{"formula": "Ge3Si4", "sg": "R-3m, No. 166", "xc": "OFR2", "DOS near EF (about ±0.2 eV) [states/eV per atom]": 0.365}
{"formula": "Rh5Co", "sg": "P-3m1, No. 164", "case": "+0.5% isotropic strain within the (0001) plane", "xc": "HSE06", "DOS near EF (about ±0.2 eV) [states/eV per atom]": 0.730, "electron spin polarization in an energy window around EF [%]": -12.34, "maximum site-projected spin moment [μ_B]": 2.328}
{"formula": "Zr2CrAg", "sg": "P4/mmm, No. 123", "xc": "r2SCAN", "DOS near EF (about ±0.2 eV) [states/eV per atom]": 0.944, "mean carrier speed at the Fermi energy [10⁵ m/s]": 3.178}
{"formula": "Ta2WSiC4", "sg": "P3m1, No. 156", "xc": "HSE06", "DOS near EF (about ±0.2 eV) [states/eV per atom]": 0.327}
{"formula": "WCo4Rh4", "sg": "Cm, No. 8", "xc": "r2SCAN", "DOS near EF (about ±0.2 eV) [states/eV per atom]": 0.902, "electron spin polarization in an energy window around EF [%]": -46.32, "maximum site-projected spin moment [μ_B]": 2.042}
{"formula": "Zr2S", "sg": "P6_3/mmc, No. 194", "xc": "GFN1-xTB (tight binding)", "DOS near EF (about ±0.2 eV) [states/eV per atom]": 3.949}
{"formula": "CrNi5C2N2", "sg": "Cm, No. 8", "xc": "r2SCAN", "DOS near EF (about ±0.2 eV) [states/eV per atom]": 0.545}
{"formula": "Pb2Hg3SeTe4", "sg": "Immm", "xc": "r2SCAN", "DOS near EF (about ±0.2 eV) [states/eV per atom]": 0.345}